Computed values

| Crystal | Space group | Case | Theory | Remark | Core-level O 1s binding-energy shift (relative to the same site in the perfect crystal) [eV] | Core-level O 1s binding-energy shift (relative to the mean over O's sites in the perfect crystal) [eV] | Initial-state part of the O 1s shift (relative to the same site in the perfect crystal) [eV] | Final-state (screening) part of the O 1s shift (relative to the same site in the perfect crystal) [eV] |
|---|---|---|---|---|---|---|---|---|
| GaInO$_4$Zn | P2/m | hydrogen–zinc defect pair ($\mathrm{H_{i}}$–$\mathrm{Zn_{Ga}}$), Ga and Zn ordered in rows, charge 0, atom: O with 1 Ga at 1.86 Å and 3 Zn at 1.94 to 2.23 Å, 1.9 Å from the defect | r2SCAN ΔSCF | such values missed their lab check | -0.36 | -0.10 | -0.35 | -0.01 |